First-principles data

We ran r2SCAN+rVV10 on PbPuBr6 (C2/m) and found that its electron band mass is 4.00 m_e.
When Li2(SH)(SeH) (Pm) is calculated with r²SCAN, the electron band mass is 0.47 m_e.